First-principles data

crystal  symmetry  theory  result
Rh7Ag intermetallic  Fm-3m  DFT (PBEsol)  wavenumber of the lowest-lying optical phonon at the Brillouin zone centre (negative if imaginary) 97.45 cm^-1
Hg2 S4 Se1 Zn3  I-4m2  DFT (PBEsol)  volume per atom 22.2 Å^3/atom
Pt5Si2  C2/c  r2SCAN meta-GGA  Pt-site bond distance averaged over the first neighbor shell 2.598 Å
CoIn intermetallic  C2/m  HSE12  net magnetization 0.95 Bohr magnetons per atom